First-principles data

Compound, Symmetry, System, Theory, ¹⁴N principal hyperfine coupling constant (smallest in magnitude) [MHz], ¹⁴N A-tensor eigenvalue of intermediate magnitude [MHz], Principal ¹⁴N hyperfine coupling constant of largest magnitude [MHz], Part of the ¹⁴N hyperfine constant a_iso due to core-electron spin polarization [MHz]
wurtzite GaN, -, "Be at the Ga position neighboring F in an interstitial position, charge -1, spin 1/2, about Cs symmetry, nucleus: N with 4 Ga at 1.92 to 1.97 Å, 2.64 Å from the atom with the most spin", HSE, 13.3, 13.4, 25.6, -3.80
BN, F-43m, "C on B's site next to S on N's site, charge +1, spin 1/2, about C3v symmetry, nucleus: N with 1 C at 1.46 Å and 3 B at 1.56 to 1.61 Å, 1.46 Å from the atom with the most spin, mean of 3 alike", HSE, 4.47, 5.19, 6.80, 1.04